monoclinic Au8Ge2Zn [C2/m] was studied in r2SCAN, where its Bader partial charge averaged over Au sites equals -0.23 e, its Bader partial charge averaged over Zn sites equals 0.69 e and its Bader partial charge averaged over Ge sites equals 0.57 e.